Computed values

B19 MoRh, +2.4% uniaxial strain along [100] / PET-MAD-S 1.6 (machine-learned potential) / V/N 14.7 Å³ per atom